DFT results

We ran vdW-DF-C09 on TiWO5 [Amm2] (-2.4% biaxial strain in the (001) plane) and found that its total energy per atom referenced to zero strain is 25.56 meV/atom and its avg. in-plane stress (+ = tension) is -12.49 GPa. When YScAlN3 [I4mm] is calculated with PBEsol0, the calculated minimum vertical band gap is 2.313 eV. We ran HSE06@PBE on a sheet of WSSe (remark: doubtful) and found that its IP is 5.99 eV. When YSc2AlN4 [P2/m] is calculated with r²SCAN, the θD from the mean sound velocity is 786.8 K. We ran PBEsol on Si6CGe5 [P3m1] (+1.5% biaxial strain in the (0001) plane) and found that its ε⊥ (normal to the (0001) plane) is -0.615 %. We ran PET-OMat-S (machine-learned potential) on LaMnAu2 [P4/mmm] and found that its minimum optical phonon frequency ω_min at the Γ point (imaginary modes negative) is 57.90 cm⁻¹. When TiWN2 [R-3m] (at 3 GPa) is calculated with PBE, the volume is 9.8 A^3/atom. We ran PBE on TiMo6Al [Pm-3] (-1.5% uniaxial strain along [111]) and found that its volume is 15.6 A^3/atom.